First-principles data

Crystal; Space group; Theory; Mean ε_∞
In3GaN4; Cm; r²SCAN; 8.22
Ag2HgGeSeS3; Cm; r²SCAN; 8.50
Sr3SiO; Pnma; r2SCAN+rVV10 and r2SCAN; 11.38
In2GeS; I-42d; r2SCAN+rVV10 and r2SCAN; 11.93